PET-OMat-S+D3(BJ) (machine-learned potential) gives ordered Hg0.25Zn0.75Se in P3m1, #156 a bulk modulus of 57 GPa.

PBEsol predicts that magnesium tin nitride in R3m, #160 has a bulk modulus of 122 GPa.

PBE predicts that TaCu in P4/mmm has a bulk modulus of 177 GPa.

PET-MAD-S 1.6 (machine-learned potential) predicts that Ag3SCl in R3, #146 has a bulk modulus of 41 GPa.

EAM (force field) predicts that FePtNi2 in R-3m has a bulk modulus of 162 GPa.

PET-OMat-S (machine-learned potential) gives PtNiCo2 in C2/m, #12 a bulk modulus of 187 GPa.

rev-vdW-DF2 gives 2H-tungsten telluride in P63/mmc, #194 a bulk modulus of 40 GPa.

r2SCAN predicts that D022 titanium trialuminide in I4/mmm, #139 has a bulk modulus of 115 GPa. As measured, TiAl3 (I4/mmm) has a bulk modulus of 105.6 GPa (tI8, polycrystal, average of single-crystal constants).